1. Sc2Ru2GeSi [Pmn21], on the lattice of Y2Ru2GeSi: DFT (PBE) mean nearest-neighbour distance 2.623 Å, average of the 16 shortest interatomic distances from the Sc site 3.223 Å
2. rhombohedral lithium niobate [R3c], applied [1-100]–[0001] shear of +2.25%: DFT (PBE) mean nearest-neighbour distance 1.916 Å, shortest O–neighbor distance in the first coordination shell 1.869 Å, longest O bond length in the first coordination shell 2.272 Å
3. Al6S7 [P21/m], lattice fixed to that of Al6Se7: DFT (PBE) mean nearest-neighbour distance 2.377 Å, average distance from the S site to the atoms in its nearest-neighbour shell 2.519 Å
4. ordered In0.5Al0.5P0.5Sb0.5 [Pmm2], lattice fixed to that of InGaPSb: DFT (PBE) mean nearest-neighbour distance 2.556 Å, average of the 4 shortest interatomic distances from the Al site 2.567 Å